| formula | system | functional | remark | result |
|---|---|---|---|---|
| wet-etch step in which aqueous HF2⁻ cleaves the Ge-H bond of the Ge cluster model Ge(GeH3)3-H | 3 further explicit waters, etchant at 1 mol/L, direct path with no adduct | PBE0-D3(BJ)/SMD//B3LYP-D4 | this method missed its lab check; ωB97M-V's barriers for Ge and SiGe are far above those from measured etch rates | ΔG‡(25 °C, largest rise from reactants or any earlier minimum) 136.9 kJ/mol; log10 of the per-bond transition state theory rate in s⁻¹ at 25 °C in 1 M etchant -11.2 |
| aqueous-phase oxidation of SiH2(OH)-SiH(SiH3)2 (a model cluster for silicon) by HO2⁻ at the Si-Si bond | 3 further explicit waters, etchant at 1 mol/L, multistep oxidation | LC-ωPBE-D3(BJ)/SMD//B3LYP-D4 | this method missed its lab check | ΔG‡(25 °C, largest rise from reactants or any earlier minimum) 41.2 kJ/mol; log10 of the per-bond transition state theory rate in s⁻¹ at 25 °C in 1 M etchant 5.6 |
| the aqueous cleavage of the Si-H bond of Si-H at a corner of a ten-atom cage cut from silicon and capped with H, as on a (111) face (a cluster model of silicon) by HF2⁻ | 3 further explicit waters, etchant at 1 mol/L, associative path | ωB97M-V/SMD//B3LYP-D4 | this method missed its lab check | ΔG‡(25 °C, largest rise from reactants or any earlier minimum) 123.5 kJ/mol; log10 of the per-bond transition state theory rate in s⁻¹ at 25 °C in 1 M etchant -8.8; log_10 of the per-bond second-order Eyring rate constant (M⁻¹ s⁻¹) at 25 °C in the dilute limit -8.8 |
| aqueous cleavage of the Zn-O bond of Zn(OH)(H2O)2-OIn(OH)2(H2O) (a cluster model of an oxide of In, Ga, Zn or Sn, such as IGZO or ITO) by water | 3 further explicit waters, in pure water, hydrolysis | ωB97M-V/C-PCM//B3LYP-D4 | this method missed its lab check; the metal has fewer neighbors than in many solids, so may react far more easily than its film; the metal may hold too few waters; ωB97M-V's barriers on metals are below measured ones; forms with a further bridge, which can be much lower, were left out | ΔG‡(25 °C, largest rise from reactants or any earlier minimum) 45.4 kJ/mol; log10 of the pseudo-first-order Eyring rate constant per bond in s⁻¹ at 25 °C in pure water 4.8 |
| Si–N bond cleavage in Si(OH)3-NHCH3 (a cluster model of SiCN) by F⁻ in aqueous solution | 3 further explicit waters, etchant at 1 mol/L, associative path | ωB97M-V/C-PCM//B3LYP-D4 | this method missed its lab check; ωB97M-V's Si-N barriers are far below those from measured etch rates | ΔG‡(25 °C, largest rise from reactants or any earlier minimum) 43.2 kJ/mol; log10 of the per-bond transition state theory rate in s⁻¹ at 25 °C in 1 M etchant 5.2 |
| Ge-Si bond breaking by HF(aq) in SiGe modeled as a GeH(GeH3)(SiH3)-SiH3 cluster | 3 further explicit waters, etchant at 1 mol/L, direct path with no adduct | PBE0-D3(BJ)/SMD//B3LYP-D4 | this method missed its lab check; ωB97M-V's barriers for Ge and SiGe are far above those from measured etch rates | ΔG‡(25 °C, largest rise from reactants or any earlier minimum) 179.6 kJ/mol; log10 of the per-bond transition state theory rate in s⁻¹ at 25 °C in 1 M etchant -18.7 |
| Ge–Si bond cleavage in GeHF2-SiH3 (a cluster model of SiGe) by OH⁻ in aqueous solution | 3 further explicit waters, etchant at 1 mol/L, associative path | LC-ωPBE-D3(BJ)/SMD//B3LYP-D4 | this method missed its lab check; rough, as its top isn't a saddle; ωB97M-V's barriers for Ge and SiGe are far above those from measured etch rates | ΔG‡(25 °C, largest rise from reactants or any earlier minimum) 144.1 kJ/mol; log10 of the per-bond transition state theory rate in s⁻¹ at 25 °C in 1 M etchant -12.4 |
| Si–O bond cleavage in Si(OH)3-OSiH3 (a cluster model of SiO2) by F⁻ in aqueous solution | 2 further explicit waters, etchant at 1 mol/L, associative path | PBE0-D3(BJ)/SMD//B3LYP-D4 | this method missed its lab check | ΔG‡(25 °C, largest rise from reactants or any earlier minimum) 51.3 kJ/mol; log10 of the per-bond transition state theory rate in s⁻¹ at 25 °C in 1 M etchant 3.8 |